Computed values

r²SCAN run on FeIr2 [Cm] finished: maximum sphere-projected spin moment = 3.17 μ_B